Simulation summary

We ran r2SCAN+rVV10 on trigonal Rb₃Ag₂CaCl₉ (P-3m1) and found that its ε_2^inter(3 eV) is 0.00 and its ε_2^inter(5 eV) is 0.04. When Sr3PdZn (P21/m) is calculated with DFT-r2SCAN, the ε_2^inter(0.5 eV) is 53, the ε_2^inter(0.75 eV) is 29, the ε_2^inter(1 eV) is 20, the ε_2^inter(1.25 eV) is 15, the ε_2^inter(1.5 eV) is 12 and the ε_2^inter(2 eV) is 9.5. When hexagonal Ti₃N₂S (P6₃/mmc) is calculated with DFT-r2SCAN, the ε_2^inter(3 eV) is 4.5 and the ε_2^inter(5 eV) is 6.6. When orthorhombic HfTiAuN (Cmcm) is calculated with DFT-r2SCAN, the ε_2^inter(3 eV) is 14 and the ε_2^inter(5 eV) is 8.8. We ran DFT-r2SCAN on cubic BiPtS (P2₁3) and found that its ε_2^inter(0.5 eV) is 70, its ε_2^inter(0.75 eV) is 32, its ε_2^inter(1 eV) is 13, its ε_2^inter(1.25 eV) is 15, its ε_2^inter(1.5 eV) is 20 and its ε_2^inter(2 eV) is 18. We ran r2SCAN+rVV10 on monoclinic K₃SnAs₃ (Cm) and found that its ε_2^inter(0.5 eV) is 5.8, its ε_2^inter(0.75 eV) is 1.9, its ε_2^inter(1 eV) is 1.4, its ε_2^inter(1.25 eV) is 0.94, its ε_2^inter(1.5 eV) is 1.4 and its ε_2^inter(2 eV) is 2.8. We ran DFT-r2SCAN on hexagonal ScZr₃Ti₂ (P-62m) and found that its ε_2^inter(3 eV) is 14 and its ε_2^inter(5 eV) is 7.3. We ran DFT-r2SCAN on tetragonal Fe₆GaSi (P4/mmm) and found that its ε_2^inter(0.5 eV) is 42, its ε_2^inter(0.75 eV) is 25, its ε_2^inter(1 eV) is 21, its ε_2^inter(1.25 eV) is 20, its ε_2^inter(1.5 eV) is 18 and its ε_2^inter(2 eV) is 18. We ran DFT-r2SCAN on orthorhombic Ca₃Cu₂Ge₃ (Cmcm) and found that its ε_2^inter(3 eV) is 11 and its ε_2^inter(5 eV) is 6.4. We ran DFT-r2SCAN on cubic Cu₂RhGa (F-43m) and found that its ε_2^inter(3 eV) is 8.4 and its ε_2^inter(5 eV) is 7.9. When orthorhombic CaPtZn₂Si (Imm2) is calculated with DFT-r2SCAN, the ε_2^inter(3 eV) is 6.9 and the ε_2^inter(5 eV) is 6.6. We ran DFT-r2SCAN on orthorhombic PdPt₆Zn₅ (Immm) and found that its ε_2^inter(0.5 eV) is 56, its ε_2^inter(0.75 eV) is 40, its ε_2^inter(1 eV) is 32, its ε_2^inter(1.25 eV) is 26, its ε_2^inter(1.5 eV) is 20 and its ε_2^inter(2 eV) is 21. When BaCuAl (P213) is calculated with DFT-r2SCAN, the ε_2^inter(0.5 eV) is 40, the ε_2^inter(0.75 eV) is 35, the ε_2^inter(1 eV) is 30, the ε_2^inter(1.25 eV) is 32, the ε_2^inter(1.5 eV) is 35 and the ε_2^inter(2 eV) is 19. When rhombohedral Ba₂RhZn (R3m) is calculated with r2SCAN+rVV10, the ε_2^inter(0.5 eV) is 43, the ε_2^inter(0.75 eV) is 20, the ε_2^inter(1 eV) is 21, the ε_2^inter(1.25 eV) is 18, the ε_2^inter(1.5 eV) is 15 and the ε_2^inter(2 eV) is 12. When tetragonal Ca₂As (I4/mmm) is calculated with r2SCAN+rVV10, the ε_2^inter(3 eV) is 8.4 and the ε_2^inter(5 eV) is 7.5. When monoclinic Y₂IrGe (P2₁/m) is calculated with DFT-r2SCAN, the ε_2^inter(3 eV) is 10 and the ε_2^inter(5 eV) is 7.9.